Computed values

[r2SCAN] interstitial O near the interface of SiO2 on 4H-SiC(11-20), 1.7 Å into the amorphous SiO2 from interface 1, bonded to 1 O + 1 Si at charge 0, bonded to 2 Si at charge -2 (remark: one site in one model; its rebonding leaves an atom further out short of a bond; its depth differs with its charge; the same calculation in HSE06 missed its lab check): thermodynamic transition level ε(-1/-2) relative to the 4H-SiC valence band maximum = 1.45 eV